Calculated properties

MeOH adsorbed on AlN(0001), with three F for every four top Al atoms, coverage 1.00 per nm², intact; HSE06-D3//r²SCAN+rVV10 (remark: not checked against measurements; the slab has an unscreened polarization field; a bond of the surface opens); adsorption energy E$_{ads}$ (negative = exothermic): -2.46 eV
H$_3$PO$_4$-mediated Ge–Si bond hydrolysis in Ge(SiH$_3$)$_3$–SiH$_3$ (SiGe cluster model) in water, 3 further explicit waters, etchant at 1 mol/L, direct path with no adduct; ωB97M-V/C-PCM//B3LYP-D4 (remark: this method missed its lab check); Gibbs free energy of association of the separated reactants into the reactant complex at 25 °C: 44.2 kJ/mol; Gibbs free energy of the transition state (Ge–O formation, Ge–Si cleavage and H transfer) relative to the separated reactants at 25 °C: 205.1 kJ/mol; product-complex free energy at 25 °C, referenced to the free reactants: 59.8 kJ/mol
gas-phase protolysis Cu(dmap)2 + CH3CH(CH3)OH → Cu(CH3CH(CH3)O)(dmap) + Hdmap, Hdmap: 1-dimethylamino-2-propanol, dmap: 1-dimethylamino-2-propoxide; r²SCAN-D4//ωB97X-D3(BJ) (remark: the same calculation in ωB97M-V missed its lab check on transition metals' reaction enthalpies); 298 K reaction enthalpy: 83.1 kJ/mol
Nb at the coincidence interface of Cu(111) with bcc Ta(110), one solute atom per 0.78 nm², matched at 14:10 surface cells, rotated by 10.2°, Ta strained by 3.1% and -2.7%; RPBE (remark: the same calculation in r2SCAN missed its lab check; an idealized interface, with no sites tried inside the Ta; the conductor would break within itself first); Δ(2γ_int) per solute atom in the Rice-Wang model, solute on the Cu fracture surface (negative = embrittling): 0.64 eV
gaseous [LiH]2, name: lithium hydride dimer; binary-encounter-Bethe (BEB) theory on G0W0 levels//ωB97X-D3(BJ) (remark: this method missed its lab check); total electron ionization (EI) cross-section maximum: 5.72 Å²
adsorbed RuCl2(CO)3 on Ru(0001) with preadsorbed Si at 11.8 atoms/nm², 1.02 nm² cell; optB88-vdW//rev-vdW-DF2 (remark: the same calculation in rev-vdW-DF2 missed its lab check on clean surfaces; the surface itself rearranges; an adsorbed state may be short-lived; it may split as it lands; the layer has a lower arrangement that the search missed); E$_{ads}$ (negative if bound): -3.46 eV; adsorption energy penalty vs. the clean surface (positive = weaker binding): 1.28 eV
hexagonal BN, Si atom occupying a B lattice site paired with an O atom occupying a N lattice site, at the measured lattice, charge +1, spin 1/2, about Cs symmetry, nucleus: Si with 2 N at 1.68 Å and 1 O at 1.75 Å, part of the defect and with the most spin; PBEsol on HSE06 geometries (remark: the isotropic part lacks core polarization); isotropic HFCC of ²⁹Si: -1032 MHz; anisotropic ²⁹Si hyperfine constant b (A∥ = a + 2b): -57.2 MHz
In-Zn-O in the amorphous phase (In:Zn at. ratio 2:1), O atom (neighbours Zn at 1.98 Å (which has 4 O), In at 2.15 Å (5 O), In at 2.21 Å (6 O), In at 2.22 Å (5 O)), defect-free, quenched sample 8; HSE06 ΔSCF on r²SCAN geometries (remark: not checked against measurements; a learned potential made the glass); ΔBE(O 1s) relative to the O mean in the defect-free film: 0.01 eV
dissociation of adsorbed H$_2$ into 2 H adatoms on Mo(110) with N(CH$_3$)$_2$ preadsorbed at 4.5 nm⁻², 1.12 nm² cell; optB88-vdW//rev-vdW-DF2 (remark: the same calculation in rev-vdW-DF2 missed its lab check on clean surfaces' barriers; the layer rearranges into a higher form than its reference, and a lower one may exist; any barrier to entering the layer is left out; no saddle, as the path falls straight to the products); maximum energy along the proposed reaction path, relative to the gas-phase reactant: 0.02 eV
amorphous multicomponent oxide with In, Ga and Zn cations in a mole ratio of 1:2:1, O atom (bonded to 2 In and 1 Ga at 1.86 to 2.19 Å), defect-free, quenched sample 8; r2SCAN (remark: such values missed their lab check; a learned potential made the glass; the sign means little, as η is near 1); C_Q(¹⁷O): -4.53 MHz; EFG tensor asymmetry: 0.94
amorphous In-Ga-Zn oxide (In:Ga:Zn = 3:1:2), O atom (neighbours In at 2.09 Å (which has 5 O), In at 2.10 Å (5 O), In at 2.15 Å (5 O)), defect-free, quenched sample 6, 1 eV broadening, energy scale calibrated to ZnO's measured peak; r²SCAN with half a core hole (remark: such values missed their lab check; a learned potential made the glass); E$_{onset}$ (O K-edge, σ = 0.25 Mb): 531.11 eV; centre of gravity of the oxygen K-edge X-ray absorption spectrum over 528–548 eV: 538.16 eV; energy position of peak 1 of 4 in the O K-edge X-ray absorption near-edge structure: 532.7 eV; O K-edge XAS peak position (peak 2 of 4): 535.2 eV; O K-edge absorption peak energy (3rd of 4 peaks): 538.6 eV; O K-edge XANES peak energy (peak 4 of 4): 545.3 eV
rutile TiO$_2$ (#136), F atom occupying an O lattice site paired with a F atom occupying an O lattice site, charge 0, spin 1, about C2 symmetry, nucleus: O with 3 Ti at 1.86 to 2.03 Å, 2.03 Å from the atom with the most spin, mean of 2 alike; HSE06; ¹⁷O isotropic hyperfine coupling constant: 2.82 MHz; anisotropic part b of the ¹⁷O hyperfine interaction (A∥ = a$_{iso}$ + 2b): -1.23 MHz; integrated spin magnetization in the atom's Voronoi volume: 0.015 electrons; site-projected net spin of s character (PAW sphere): -0.001 electrons; N$_p$↑ − N$_p$↓ in the atom's PAW sphere: -0.007 electrons
wurtzite GaN (P63mc), Be on Ga's site next to P on N's site, charge +1, atom: P with 1 N at 1.89 Å, 1 Be at 2.14 Å and 3 Ga at 2.24 to 2.49 Å, part of the defect; HSE06 ΔSCF on r²SCAN geometries (remark: such values missed their lab check, which had only other elements); P 2p core-level binding energy shift relative to substitutional P on the Ga site in charge state +2: -4.51 eV
OH/H(1 ML, fcc)/Co(0001), coverage 1.19 per nm², reacted: OH2 (with H from the surface, unbound); r²SCAN+rVV10 (remark: not checked against measurements; other products may be lower); reactive adsorption energy from the gas (negative if exothermic): -2.91 eV
decomposition CH$_2$OH* → CH$_2$* + OH* on MoSi$_2$(110) (tetragonal, Mo/Si-terminated); r²SCAN+rVV10//rev-vdW-DF2 (remark: not checked against measurements); reaction energy relative to isolated adsorbed species, without coadsorbate interactions: -1.46 eV
gas-phase ligand exchange between BBr$_3$ and AlI$_3$ to form BBr$_2$I and AlBrI$_2$; transition-state theory with Eckart tunneling on CCSD(T)//ωB97X-D3(BJ) (remark: not checked against measurements; overstated, as the saddle lies below the reactants; its basis overbinds saddles with such heavy atoms, so the barrier is probably too low); log₁₀ of the rate coefficient in cm³ molecule⁻¹ s⁻¹ at 100 °C in the high-pressure limit: -13.5; log₁₀ of the rate coefficient in cm³ molecule⁻¹ s⁻¹ at 200 °C in the high-pressure limit: -13.9; log₁₀ of the rate coefficient in cm³ molecule⁻¹ s⁻¹ at 300 °C in the high-pressure limit: -14.2; log₁₀ of the rate coefficient in cm³ molecule⁻¹ s⁻¹ at 400 °C in the high-pressure limit: -14.4